Computed values

Calculations on V<sub>2</sub>ZnMg<sub>3</sub>O<sub>8</sub> (No. 166) (uniaxial [0001] strain of +2.4%) with DFT (PBEsol) yield a net moment of 0.14 μB/atom. With DD-r2SCANH, we obtain for EuI<sub>2</sub> (No. 62) a net moment of 2.33 μB/atom. Calculations on PrTlS<sub>2</sub> (No. 166) (in the unit cell of KPrS<sub>2</sub>) with DFT (PBEsol) yield a net moment of 0.50 μB/atom. With BEEF-vdW, we obtain for NiPt<sub>5</sub>Fe<sub>6</sub> (No. 71) ((100)-plane biaxial strain: +2%) a net moment of 1.61 μB/atom. Calculations on Co<sub>5</sub>Rh (No. 189) with DFT (PBEsol) yield a net moment of 1.49 μB/atom. Calculations on Ni<sub>9</sub>Co<sub>3</sub>O<sub>16</sub> (No. 115) with r2SCAN meta-GGA yield a net moment of 0.11 μB/atom. Calculations on SnNiLa<sub>2</sub>O<sub>6</sub> (No. 123) (under an applied pressure of 1.5 GPa) with LAK yield a net moment of 0.20 μB/atom. With revTPSS, we obtain for B20 MnSi a net moment of 0.50 μB/atom. Experiment gives it a saturation moment per atom of 0.2 μB (magnetization measurement). Calculations on Ce<sub>2</sub>SeH<sub>4</sub> (No. 166) with MGGAC yield a net moment of 0.29 μB/atom. With HISS, we obtain for EuCu4Sn2 (I4/mcm) a net moment of 1.02 μB/atom. Calculations on FeTi<sub>2</sub>ScO<sub>6</sub> (No. 146) with revTPSS yield a net moment of 0.30 μB/atom. Calculations on Ni<sub>3</sub>Co<sub>4</sub>Ag (No. 156) ((0001)-plane biaxial strain: -2.25%, cell clamped out of plane) with optB88-vdW yield a net moment of 0.98 μB/atom. Calculations on CoMo<sub>7</sub> (No. 229) with DFT (PBEsol) yield a net moment of 0.22 μB/atom. With DFT-LDA, we obtain for Na2MnF6 (P-31m) (spins alternating (0001) planes) a net moment of 0.00 μB/atom. With HSE06 hybrid DFT, we obtain for Mn<sub>2</sub>CaO<sub>3</sub> (No. 71) a net moment of 1.67 μB/atom. With DFT (PBEsol), we obtain for Mn<sub>4</sub>Co<sub>3</sub>Fe<sub>2</sub> (No. 12) (in the unit cell of Fe<sub>2</sub>Co<sub>3</sub>Pt<sub>4</sub>) a net moment of 2.40 μB/atom.